Simulation summary

Q: What does PET-MAD-S 1.6 (machine-learned potential) give for orthorhombic hafnium niobium carbide Hf3Nb5C8 [Amm2, no. 38]?
A: The Debye temperature from elastic constants is 627.1 K.

Q: What does PET-MAD-S 1.6+D3(BJ) (machine-learned potential) give for rhombohedral indium gallium selenide InGaSe2 [R3m, no. 160]?
A: The c44 is 10.36 GPa.

Q: What does r²SCAN give for hexagonal close-packed palladium?
A: The DOS within ~0.2 eV of E_F is 2.158 states/eV per atom and the average v_F is 2.416 10⁵ m/s.

Q: What does PET-OMAD-S (machine-learned potential) give for orthorhombic indium gallium aluminum arsenide InGaAlAs3 [Imm2, no. 44]?
A: The volume per atom is 25 Å³/atom.

Q: What does HSE give for the (11-20) surface of SrZrO2 [R3m] (7.3 Å film) (remark: doubtful)?
A: The calculated E_g^dir is 0.406 eV.

Task: estimate the DFT-LDA result for a (110) slab of monoclinic LiSn intermetallic [P2/m, no. 10] (10.8 Å film) (remark: doubtful: it includes the strain energy of another functional's geometry).
Answer: surface formation energy 0.6 J/m^2

Task: estimate the BLYP result for a neutral K vacancy in tetragonal potassium bifluoride (32-atom cell, from the pure elements).
Answer: formation enthalpy 6.9 eV

Q: What does r²SCAN give for a (10-10) slab of aluminum nitride (10.8 Å film)?
A: The electron affinity is 2.6 eV.
In experiments on AlN (wurtzite, P63mc), the electron affinity is 1.9 eV (298 K).

Task: estimate the GGA-PBEsol result for the (100) surface of Ti2SiGe3 [C2] (8.7 Å film) (remark: doubtful: it includes the strain energy of another functional's geometry).
Answer: surface formation energy 1.6 J/m^2

Q: What does PBE+D3(BJ) give for orthorhombic antimony selenide [Pnma, no. 62]?
A: The orientationally averaged effective hole mass (harmonic average) is 0.420 mₑ.

Q: What does PBE+D3(BJ) give for triclinic Sb4S3Te3 [P1, no. 1]?
A: The lattice constant a is 4.080 Å, the b is 7.042 Å and the c lattice constant is 9.930 Å.

Task: estimate the RPBE result for In substituting for Pb in Ba2TiPbO6 [Fm-3m] (1 in 4).
Answer: calculated largest eigenvalue gap in the neighborhood of the Fermi level 1.447 eV and calculated energy gap between occupied and unoccupied states 0.000 eV

Q: What does GGA-PBEsol give for monoclinic Ga2Al4As3Sb3 [Pm, no. 6]?
A: The shear sound speed (polycrystalline) is 2.753 km/s and the Debye temperature from elastic constants is 308.4 K.

Task: estimate the PET-OMat-S (machine-learned potential) result for orthorhombic hafnium zirconium nitride Hf2Zr3N5 [Immm, no. 71].
Answer: lowest optical phonon frequency at Γ (imaginary shown as negative) 109.8 cm-1

Q: What does r2SCAN+rVV10 give for a neutral Pt vacancy (5-fold site) in orthorhombic molybdenum platinum silicide MoPt2Si3 [Pmc21, no. 26] (24-atom cell)?
A: The DOS within ~0.4 eV of E_F is 0.194 states/eV per atom.

Q: What does DFT-LDA give for the (10-10) surface of Mg2Sn [P-62m] (4.9 Å film) (remark: doubtful: the k-mesh, or the interpolation on it, may be too coarse)?
A: The DOS within ~0.2 eV of E_F is 0.319 states/eV per atom.

Task: estimate the r2SCAN+D3(BJ) result for Sn4S3Se5 [Pm] (remark: doubtful: it includes the strain energy of another functional's geometry).
Answer: ΔH_f -0.5 eV per atom

Q: What does r²SCAN give for the (11-20) surface of Cd3S2Te [P-3m1] (8.0 Å film) (remark: doubtful: it includes the strain energy of another functional's geometry)?
A: The surface formation energy is 0.5 J/m^2.

Q: What does GGA-PBE give for a (110) slab of chalcopyrite zinc germanium arsenide [I-42d, no. 122] (4.0 Å film)?
A: The ionisation energy is 5.4 eV.

Task: estimate the GGA-PBE result for MgZnSSe [P3m1].
Answer: ΔH_f -1.0 eV per atom

Task: estimate the DFT-LDA result for AlIn2GaTe4 [I222] (remark: doubtful: it includes the strain energy of another functional's geometry).
Answer: mixing enthalpy with respect to I-42m In3GaTe4 and I-42m Al3GaTe4 51.85 meV atom⁻¹

Task: estimate the PBE+D3(BJ) result for Ge substituting for In (next to 1 In and 3 Te) in In3GaTeSe3 [P3m1] (1 in 12).
Answer: lattice constant a 4.033 Å, ⟨d⟩ from the doped site to its 4 NNs 2.719 Å and change in average atomic volume -0.677 %

Q: What does DFT-LDA give for NaCl-type silver iodide (remark: doubtful: it includes the strain energy of another functional's geometry)?
A: The ΔH_f is -0.4 eV per atom.
Measurements on AgI (phase not stated) find a formation enthalpy of -61.84 kJ/mol (298 K).

Task: estimate the HSE06@PBE result for a (11-20) slab of trigonal Cd2SeTe [P3m1, no. 156] (6.7 Å film).
Answer: calculated energy gap 2.5 eV

Task: estimate the RPBE result for a (010) slab of orthorhombic PdAuSn8 intermetallic [C222, no. 21] (17.7 Å film) (remark: doubtful: it includes the strain energy of another functional's geometry).
Answer: surface formation energy 0.3 J/m^2

Task: estimate the GGA-PBEsol result for tetragonal sodium platinum hydride Na2PtH4 [I4/mmm, no. 139].
Answer: ΔH_f -0.4 eV per atom

Q: What does GGA-PBEsol give for a (10-10) slab of trigonal potassium hexafluorogermanate (4.9 Å film)?
A: The surface formation energy is 0.2 J/m^2.

Task: estimate the HSE06@PBE result for a (110) slab of gallium phosphide (7.7 Å film).
Answer: calculated energy gap 1.9 eV
Experimentally, bulk GaP (zinc blende, F-43m) has a band gap of 2.26 eV (indirect).

Q: What does GGA-PBEsol give for a (11-20) slab of WC-type niobium nitride (8.8 Å film)?
A: The work function is 3.8 eV.
Experimentally, NbN (phase not stated) has a work function of 3.92 eV.

Q: What does GGA-PBE give for a (100) slab of orthorhombic indium gallium arsenide In2Ga3As5 [Imm2, no. 44] (8.4 Å film)?
A: The surface formation energy is 0.5 J/m^2.

Task: estimate the r²SCAN result for a neutral native O interstitial in orthorhombic aluminum niobate [Pbcn, no. 60] (48-atom cell).
Answer: maximum atomic displacement in the host lattice 0.563 Å

Task: estimate the GGA-PBE result for a (110) slab of zinc-blende beryllium sulfide (10.3 Å film).
Answer: surface formation energy 0.6 J/m^2